Within r2SCAN-L, triclinic ordered Tl2S0.5Te0.25Se0.25 (P-1, #2) (remark: doubtful: it includes the strain energy of another functional's geometry) is found to have a formation energy per atom of -0.39 eV/atom.